At the HSE06 on r²SCAN geometries level, an O atom (bonded to 1 Ga and 2 Zn at 1.81 to 1.99 Å) in amorphous InGaZnO4 of low density (4.75 g/cm³) (defect-free, quenched sample 3) (remark: such values missed their lab check; a learned potential made the glass) shows a NQCC C_Q for ¹⁷O of 5.78 MHz.